First-principles data

crystal	space group	functional	result
monoclinic GaZn2Ba3	C2/c	r²SCAN	electrons per atom (filled shells, Ga 4p) 3.6; band centre from the Fermi level (filled shells, Ga 4p) -1.42 eV
triclinic C14H14AgClN4O4	P-1	r²SCAN+rVV10	electrons per atom (filled shells, Ag 4d) 9.8; band centre from the valence band top (filled shells, Ag 4d) -2.04 eV; electrons per atom (filled shells, C 2p) 2.8; band centre from the valence band top (filled shells, C 2p) -5.22 eV; electrons per atom (filled shells, O 2p) 4.7; band centre from the valence band top (filled shells, O 2p) -3.98 eV
monoclinic Cu2TlBrCl2	P21/m	r²SCAN+rVV10	electrons per atom (filled shells, Tl 6s) 2.0; band centre from the valence band top (filled shells, Tl 6s) -4.35 eV; electrons per atom (filled shells, Tl 6p) 0.8; electrons per atom (filled shells, Cu 3d) 9.8; band centre from the valence band top (filled shells, Cu 3d) -1.10 eV; electrons per atom (filled shells, Br 4p) 5.4
La3CoIn3Si2	P-62m	r²SCAN	electrons per atom (filled shells, In 5s) 1.1; band centre from the Fermi level (filled shells, In 5s) -5.80 eV; electrons per atom (filled shells, In 5p) 2.0; band centre from the Fermi level (filled shells, In 5p) -2.81 eV; electrons per atom (filled shells, Si 3p) 2.8; band centre from the Fermi level (filled shells, Si 3p) -2.23 eV
rhombohedral EuPbBr4	R-3m	r²SCAN+rVV10	electrons per atom (filled shells, Pb 6s) 1.9; band centre from the Fermi level (filled shells, Pb 6s) -9.24 eV; electrons per atom (filled shells, Pb 6p) 1.3; electrons per atom (filled shells, Eu 5d) 1.2; electrons per atom (filled shells, Eu 4f) 7.0; band centre from the Fermi level (filled shells, Eu 4f) -0.19 eV
monoclinic BaCo2(PO4)2·H2O	C2	r²SCAN+U	electrons per atom (filled shells, Ba 5p) 6.0; band centre from the valence band top (filled shells, Ba 5p) -10.75 eV; electrons per atom (filled shells, Co 3d) 7.2; band centre from the valence band top (filled shells, Co 3d) -2.23 eV; electrons per atom (filled shells, H 1s) 0.4; band centre from the valence band top (filled shells, H 1s) -8.30 eV
hexagonal InNi2Sc	P63/mmc	r²SCAN	electrons per atom (filled shells, In 5p) 2.5; band centre from the Fermi level (filled shells, In 5p) -3.02 eV
Fe3Al8	C2/c	r²SCAN	electrons per atom (filled shells, Fe 3d) 7.1; band centre from the Fermi level (filled shells, Fe 3d) -1.86 eV; electrons per atom (filled shells, Al 3p) 2.2; band centre from the Fermi level (filled shells, Al 3p) -4.29 eV
orthorhombic ZnCeTlSe3	Cmcm	r²SCAN+rVV10	electrons per atom (filled shells, Zn 3d) 10; band centre from the valence band top (filled shells, Zn 3d) -7.71 eV; electrons per atom (filled shells, Se 4p) 4.7; band centre from the valence band top (filled shells, Se 4p) -2.97 eV
monoclinic Ce4N2S3	C2/m	r²SCAN	electrons per atom (filled shells, Ce 5d) 1.5; band centre from the Fermi level (filled shells, Ce 5d) -3.64 eV; electrons per atom (filled shells, Ce 4f) 1.2; band centre from the Fermi level (filled shells, Ce 4f) -0.55 eV; electrons per atom (filled shells, N 2p) 3.8; band centre from the Fermi level (filled shells, N 2p) -2.93 eV
double perovskite Sr2FeIrO6	C2/m	r²SCAN+U	electrons per atom (filled shells, Fe 3d) 5.7; band centre from the Fermi level (filled shells, Fe 3d) -6.43 eV; electrons per atom (filled shells, Ir 5d) 6.3; band centre from the Fermi level (filled shells, Ir 5d) -4.77 eV; electrons per atom (filled shells, O 2p) 5.1; band centre from the Fermi level (filled shells, O 2p) -3.74 eV
monoclinic TiY5N6	C2/m	r²SCAN	electrons per atom (filled shells, Y 4d) 1.5; band centre from the Fermi level (filled shells, Y 4d) -3.54 eV; electrons per atom (filled shells, Ti 3d) 2.2; band centre from the Fermi level (filled shells, Ti 3d) -3.52 eV; electrons per atom (filled shells, N 2p) 4.2; band centre from the Fermi level (filled shells, N 2p) -3.47 eV
tetragonal Sn3Pd4CaBa2	P-4m2	r²SCAN	electrons per atom (filled shells, Ba 5p) 6.0; band centre from the Fermi level (filled shells, Ba 5p) -13.66 eV; electrons per atom (filled shells, Pd 4d) 9.5; band centre from the Fermi level (filled shells, Pd 4d) -3.01 eV; electrons per atom (filled shells, Sn 5s) 1.6; band centre from the Fermi level (filled shells, Sn 5s) -7.36 eV
monoclinic Sn2Ni2Y	C2/m	r²SCAN	electrons per atom (filled shells, Y 4d) 2.0; band centre from the Fermi level (filled shells, Y 4d) -2.42 eV; electrons per atom (filled shells, Ni 3d) 8.9; band centre from the Fermi level (filled shells, Ni 3d) -1.81 eV; electrons per atom (filled shells, Sn 5s) 1.4; band centre from the Fermi level (filled shells, Sn 5s) -7.89 eV
tetragonal Ga3Zn4Y	P4/mmm	r²SCAN	electrons per atom (filled shells, Ga 4p) 3.2; band centre from the Fermi level (filled shells, Ga 4p) -3.17 eV
rhombohedral ZnCu3Cs2F12	R-3m	r²SCAN	electrons per atom (filled shells, F 2p) 5.7; band centre from the Fermi level (filled shells, F 2p) -3.87 eV